Relaxed structures from a DFT study of these cases, among others:
- an antiparallel bilayer of GaSe-type AlSe on ZrS2 in AbC AccA stacking; sites lettered from the bottom, anions in capitals, strained to a common lattice
- an antiparallel bilayer of GaSe-type AlSe on ZrS2 in AbC BaaB stacking; sites lettered from the bottom, anions in capitals, strained to a common lattice
- an antiparallel bilayer of GaSe-type AlSe on ZrS2 midway between AbC AccA and AbC BaaB stacking; sites lettered from the bottom, anions in capitals, strained to a common lattice
- an antiparallel bilayer of GaSe-type AlSe on ZrS2 in AbC CbbC stacking; sites lettered from the bottom, anions in capitals, strained to a common lattice
- an antiparallel bilayer of GaSe-type AlSe on ZrS2 sliding from AbC AccA to AbC BaaB stacking; sites lettered from the bottom, anions in capitals, strained to a common lattice
- an antiparallel bilayer of GaSe-type AlSe on ZrS2 with its upper layer shifted 1/6 of the cell's long diagonal from AbC CbbC stacking; sites lettered from the bottom, anions in capitals, strained to a common lattice
- an antiparallel bilayer of GaSe-type AlSe on ZrS2 with its upper layer shifted 5/12 of the cell's long diagonal from AbC CbbC stacking; sites lettered from the bottom, anions in capitals, strained to a common lattice
- an antiparallel bilayer of GaSe-type AlSe on ZrS2 with its upper layer shifted 7/12 of the cell's long diagonal from AbC CbbC stacking; sites lettered from the bottom, anions in capitals, strained to a common lattice

They can include metastable forms, forms that only their symmetry keeps from distorting, and reference structures, such as a clean host or a free molecule. Many lattices were held, and may come from another functional.

A free-standing sheet (2 Al, 2 S, 2 Se and 1 Zr atoms), relaxed in r2SCAN+rVV10:
7
Lattice="3.2127 -1.8548 0 3.2127 1.8548 0 0 0 25" pbc="T T F"
S 0 0 6.751
Zr 2.142 0 8.178
S 4.284 0 9.605
Se 4.284 0 13.338
Al 2.142 0 14.499
Al 2.142 0 17.077
Se 4.284 0 18.237

A free-standing sheet (2 Al, 2 S, 2 Se and 1 Zr atoms), relaxed in r2SCAN+rVV10 with the layers' lateral shift held:
7
Lattice="3.2127 -1.8548 0 3.2127 1.8548 0 0 0 25" pbc="T T F"
S 0.001 0 6.868
Zr 2.144 0 8.295
S 4.28 0 9.723
Se 5.37 0 13.229
Al 3.224 0 14.39
Al 3.2 0 16.968
Se 5.341 0 18.129

A free-standing sheet (2 Al, 2 S, 2 Se and 1 Zr atoms), relaxed in r2SCAN+rVV10:
7
Lattice="3.2127 -1.8548 0 3.2127 1.8548 0 0 0 25" pbc="T T F"
S 0 0 7.022
Zr 2.142 0 8.448
S 4.284 0 9.877
Se 0 0 13.048
Al 4.284 0 14.208
Al 4.284 0 16.786
Se 0 0 17.947

A free-standing sheet (2 Al, 2 S, 2 Se and 1 Zr atoms), relaxed in r2SCAN+rVV10 with the layers' lateral shift held:
7
Lattice="3.2127 -1.8548 0 3.2127 1.8548 0 0 0 25" pbc="T T F"
S -0.001 0 6.991
Zr 2.141 0 8.418
S 4.285 0 9.847
Se 0.528 0 13.088
Al 4.813 0 14.249
Al 4.826 0 16.827
Se 0.543 0 17.988

A free-standing sheet (2 Al, 2 S, 2 Se and 1 Zr atoms), relaxed in r2SCAN+rVV10 with the layers' lateral shift held:
7
Lattice="3.2127 -1.8548 0 3.2127 1.8548 0 0 0 25" pbc="T T F"
S 0 0 6.965
Zr 2.142 0 8.392
S 4.284 0 9.82
Se 1.068 0 13.114
Al 5.351 0 14.274
Al 5.357 0 16.852
Se 1.074 0 18.013

A free-standing sheet (2 Al, 2 S, 2 Se and 1 Zr atoms), relaxed in r2SCAN+rVV10 with the layers' lateral shift held:
7
Lattice="3.2127 -1.8548 0 3.2127 1.8548 0 0 0 25" pbc="T T F"
S 0 0 6.97
Zr 2.143 0 8.396
S 4.282 0 9.824
Se 1.61 0 13.105
Al 5.892 0 14.265
Al 5.887 0 16.843
Se 1.604 0 18.004

A free-standing sheet (2 Al, 2 S, 2 Se and 1 Zr atoms), relaxed in r2SCAN+rVV10:
7
Lattice="3.2127 -1.8548 0 3.2127 1.8548 0 0 0 25" pbc="T T F"
S 0 0 6.972
Zr 2.142 0 8.399
S 4.284 0 9.827
Se 2.142 0 13.085
Al 0 0 14.245
Al 0 0 16.824
Se 2.142 0 17.984

A free-standing sheet (2 Al, 2 S, 2 Se and 1 Zr atoms), relaxed in r2SCAN+rVV10 with the layers' lateral shift held:
7
Lattice="3.2127 -1.8548 0 3.2127 1.8548 0 0 0 25" pbc="T T F"
S 0 0 6.858
Zr 2.139 0 8.285
S 4.286 0 9.713
Se 3.201 0 13.237
Al 1.062 0 14.398
Al 1.081 0 16.976
Se 3.223 0 18.137

A free-standing sheet (2 Al, 2 S, 2 Se and 1 Zr atoms), relaxed in rev-vdW-DF2:
7
Lattice="3.2105 -1.8536 0 3.2105 1.8536 0 0 0 26" pbc="T T F"
S 0 0 7.274
Zr 2.14 0 8.708
S 4.281 0 10.142
Se 4.281 0 13.763
Al 2.14 0 14.957
Al 2.14 0 17.538
Se 4.281 0 18.731

A free-standing sheet (2 Al, 2 S, 2 Se and 1 Zr atoms), relaxed in rev-vdW-DF2 with the layers' lateral shift held:
7
Lattice="3.2105 -1.8536 0 3.2105 1.8536 0 0 0 26" pbc="T T F"
S 0 0 7.391
Zr 2.143 0 8.825
S 4.277 0 10.261
Se 5.367 0 13.654
Al 3.223 0 14.848
Al 3.196 0 17.429
Se 5.336 0 18.622

A free-standing sheet (2 Al, 2 S, 2 Se and 1 Zr atoms), relaxed in rev-vdW-DF2:
7
Lattice="3.2105 -1.8536 0 3.2105 1.8536 0 0 0 26" pbc="T T F"
S 0 0 7.528
Zr 2.14 0 8.961
S 4.281 0 10.4
Se 0 0 13.485
Al 4.281 0 14.679
Al 4.281 0 17.26
Se 0 0 18.453

A free-standing sheet (2 Al, 2 S, 2 Se and 1 Zr atoms), relaxed in rev-vdW-DF2 with the layers' lateral shift held:
7
Lattice="3.2105 -1.8536 0 3.2105 1.8536 0 0 0 26" pbc="T T F"
S 6.42 0 7.505
Zr 2.14 0 8.939
S 4.282 0 10.376
Se 0.526 0 13.52
Al 4.808 0 14.714
Al 4.824 0 17.295
Se 0.544 0 18.488

A free-standing sheet (2 Al, 2 S, 2 Se and 1 Zr atoms), relaxed in rev-vdW-DF2 with the layers' lateral shift held:
7
Lattice="3.2105 -1.8536 0 3.2105 1.8536 0 0 0 26" pbc="T T F"
S 0 0 7.473
Zr 2.141 0 8.906
S 4.281 0 10.343
Se 1.066 0 13.55
Al 5.346 0 14.744
Al 5.355 0 17.325
Se 1.075 0 18.518

A free-standing sheet (2 Al, 2 S, 2 Se and 1 Zr atoms), relaxed in rev-vdW-DF2 with the layers' lateral shift held:
7
Lattice="3.2105 -1.8536 0 3.2105 1.8536 0 0 0 26" pbc="T T F"
S 0 0 7.477
Zr 2.142 0 8.91
S 4.279 0 10.347
Se 1.608 0 13.542
Al 5.887 0 14.736
Al 5.884 0 17.316
Se 1.603 0 18.509

A free-standing sheet (2 Al, 2 S, 2 Se and 1 Zr atoms), relaxed in rev-vdW-DF2:
7
Lattice="3.2105 -1.8536 0 3.2105 1.8536 0 0 0 26" pbc="T T F"
S 0 0 7.489
Zr 2.14 0 8.922
S 4.281 0 10.359
Se 2.14 0 13.515
Al 0 0 14.709
Al 0 0 17.289
Se 2.14 0 18.483

A free-standing sheet (2 Al, 2 S, 2 Se and 1 Zr atoms), relaxed in rev-vdW-DF2 with the layers' lateral shift held:
7
Lattice="3.2105 -1.8536 0 3.2105 1.8536 0 0 0 26" pbc="T T F"
S 0 0 7.38
Zr 2.137 0 8.813
S 4.284 0 10.249
Se 3.198 0 13.663
Al 1.061 0 14.857
Al 1.081 0 17.438
Se 3.222 0 18.631

A free-standing sheet (2 Al, 2 S, 2 Se and 1 Zr atoms), relaxed in optB86b-vdW:
7
Lattice="3.2061 -1.8511 0 3.2061 1.8511 0 0 0 26" pbc="T T F"
S 0 0 7.268
Zr 2.137 0 8.704
S 4.275 0 10.141
Se 4.275 0 13.762
Al 2.137 0 14.96
Al 2.137 0 17.54
Se 4.275 0 18.736

A free-standing sheet (2 Al, 2 S, 2 Se and 1 Zr atoms), relaxed in optB86b-vdW with the layers' lateral shift held:
7
Lattice="3.2061 -1.8511 0 3.2061 1.8511 0 0 0 26" pbc="T T F"
S 0 0 7.385
Zr 2.14 0 8.821
S 4.272 0 10.259
Se 5.361 0 13.655
Al 3.22 0 14.852
Al 3.191 0 17.432
Se 5.328 0 18.628

A free-standing sheet (2 Al, 2 S, 2 Se and 1 Zr atoms), relaxed in optB86b-vdW:
7
Lattice="3.2061 -1.8511 0 3.2061 1.8511 0 0 0 26" pbc="T T F"
S 0 0 7.521
Zr 2.137 0 8.956
S 4.275 0 10.397
Se 0 0 13.486
Al 4.275 0 14.683
Al 4.275 0 17.264
Se 0 0 18.46

A free-standing sheet (2 Al, 2 S, 2 Se and 1 Zr atoms), relaxed in optB86b-vdW with the layers' lateral shift held:
7
Lattice="3.2061 -1.8511 0 3.2061 1.8511 0 0 0 26" pbc="T T F"
S 6.412 0 7.496
Zr 2.137 0 8.932
S 4.276 0 10.372
Se 0.525 0 13.522
Al 4.801 0 14.719
Al 4.818 0 17.3
Se 0.543 0 18.496

A free-standing sheet (2 Al, 2 S, 2 Se and 1 Zr atoms), relaxed in optB86b-vdW with the layers' lateral shift held:
7
Lattice="3.2061 -1.8511 0 3.2061 1.8511 0 0 0 26" pbc="T T F"
S 0 0 7.464
Zr 2.138 0 8.9
S 4.275 0 10.339
Se 1.064 0 13.552
Al 5.339 0 14.749
Al 5.348 0 17.329
Se 1.073 0 18.526

A free-standing sheet (2 Al, 2 S, 2 Se and 1 Zr atoms), relaxed in optB86b-vdW with the layers' lateral shift held:
7
Lattice="3.2061 -1.8511 0 3.2061 1.8511 0 0 0 26" pbc="T T F"
S 0 0 7.468
Zr 2.139 0 8.904
S 4.274 0 10.343
Se 1.606 0 13.544
Al 5.88 0 14.741
Al 5.875 0 17.321
Se 1.6 0 18.517

A free-standing sheet (2 Al, 2 S, 2 Se and 1 Zr atoms), relaxed in optB86b-vdW:
7
Lattice="3.2061 -1.8511 0 3.2061 1.8511 0 0 0 26" pbc="T T F"
S 0 0 7.48
Zr 2.137 0 8.915
S 4.275 0 10.354
Se 2.137 0 13.518
Al 0 0 14.714
Al 0 0 17.295
Se 2.137 0 18.491

A free-standing sheet (2 Al, 2 S, 2 Se and 1 Zr atoms), relaxed in optB86b-vdW with the layers' lateral shift held:
7
Lattice="3.2061 -1.8511 0 3.2061 1.8511 0 0 0 26" pbc="T T F"
S 0 0 7.373
Zr 2.134 0 8.809
S 4.278 0 10.247
Se 3.193 0 13.664
Al 1.059 0 14.861
Al 1.08 0 17.441
Se 3.218 0 18.637

A free-standing sheet (2 Al, 2 S, 2 Se and 1 Zr atoms), relaxed in LDA:
7
Lattice="3.1622 -1.8257 0 3.1622 1.8257 0 0 0 25" pbc="T T F"
S 0 0 6.853
Zr 2.108 0 8.276
S 4.216 0 9.701
Se 4.216 0 13.224
Al 2.108 0 14.414
Al 2.108 0 16.977
Se 4.216 0 18.165

A free-standing sheet (2 Al, 2 S, 2 Se and 1 Zr atoms), relaxed in LDA with the layers' lateral shift held:
7
Lattice="3.1622 -1.8257 0 3.1622 1.8257 0 0 0 25" pbc="T T F"
S 0 0 6.977
Zr 2.11 0 8.4
S 4.215 0 9.826
Se 5.284 0 13.112
Al 3.174 0 14.301
Al 3.15 0 16.865
Se 5.258 0 18.052

A free-standing sheet (2 Al, 2 S, 2 Se and 1 Zr atoms), relaxed in LDA:
7
Lattice="3.1622 -1.8257 0 3.1622 1.8257 0 0 0 25" pbc="T T F"
S 0 0 7.129
Zr 2.108 0 8.551
S 4.216 0 9.982
Se 0 0 12.933
Al 4.216 0 14.122
Al 4.216 0 16.686
Se 0 0 17.874

A free-standing sheet (2 Al, 2 S, 2 Se and 1 Zr atoms), relaxed in LDA with the layers' lateral shift held:
7
Lattice="3.1622 -1.8257 0 3.1622 1.8257 0 0 0 25" pbc="T T F"
S -0.001 0 7.103
Zr 2.108 0 8.525
S 4.217 0 9.955
Se 0.517 0 12.969
Al 4.734 0 14.159
Al 4.753 0 16.722
Se 0.537 0 17.91

A free-standing sheet (2 Al, 2 S, 2 Se and 1 Zr atoms), relaxed in LDA with the layers' lateral shift held:
7
Lattice="3.1622 -1.8257 0 3.1622 1.8257 0 0 0 25" pbc="T T F"
S 0 0 7.063
Zr 2.108 0 8.485
S 4.217 0 9.913
Se 1.048 0 13.005
Al 5.265 0 14.195
Al 5.276 0 16.759
Se 1.06 0 17.946

A free-standing sheet (2 Al, 2 S, 2 Se and 1 Zr atoms), relaxed in LDA with the layers' lateral shift held:
7
Lattice="3.1622 -1.8257 0 3.1622 1.8257 0 0 0 25" pbc="T T F"
S 0 0 7.062
Zr 2.109 0 8.484
S 4.216 0 9.913
Se 1.582 0 13
Al 5.798 0 14.19
Al 5.797 0 16.753
Se 1.581 0 17.941

A free-standing sheet (2 Al, 2 S, 2 Se and 1 Zr atoms), relaxed in LDA:
7
Lattice="3.1622 -1.8257 0 3.1622 1.8257 0 0 0 25" pbc="T T F"
S 0 0 7.074
Zr 2.108 0 8.495
S 4.216 0 9.924
Se 2.108 0 12.975
Al 0 0 14.164
Al 0 0 16.728
Se 2.108 0 17.916

A free-standing sheet (2 Al, 2 S, 2 Se and 1 Zr atoms), relaxed in LDA with the layers' lateral shift held:
7
Lattice="3.1622 -1.8257 0 3.1622 1.8257 0 0 0 25" pbc="T T F"
S 0.001 0 6.96
Zr 2.106 0 8.382
S 4.218 0 9.809
Se 3.154 0 13.125
Al 1.048 0 14.314
Al 1.061 0 16.877
Se 3.17 0 18.065

A free-standing sheet (2 Al, 2 S, 2 Se and 1 Zr atoms), relaxed in r2SCAN+rVV10 with the layers' lateral shift held:
7
Lattice="3.2127 -1.8548 0 3.2127 1.8548 0 0 0 25" pbc="T T F"
S 3.212 1.854 6.92
Zr 2.142 -0.002 8.347
S 4.284 0.003 9.775
Se 1.069 0.449 13.166
Al 5.352 0.452 14.327
Al 5.357 0.477 16.905
Se 1.073 0.477 18.065
